NiAl5O9 (Cc), (100) surface by r2SCAN+U → surface energy 1.73 J/m2